Crystal; Space group; Functional; Remark; Bulk modulus B_0 [GPa]
GaAl₂As₂Sb; #44; PET-OMat-S (machine-learned potential); -; 58
Rb₃LuF₆; #12; PET-MAD-S 1.6 (machine-learned potential); -; 34
Mg4HgSeTe4; I-4; PET-OMat-S+D3(BJ) (machine-learned potential); -; 40
Sc₃PdO; #140; SevenNet-l3i5 (machine-learned potential); -; 90
AcCuF6; R-3m; SevenNet-0 (machine-learned potential); -; 100
Hf₄PdPtNi₂Si₄; #6; HISS; -; 171
Sc₂ZrS; #12; DFT-PBEsol; -; 79
Cu₂Ru₃O₈; #12; DFT-PBEsol; doubtful; 153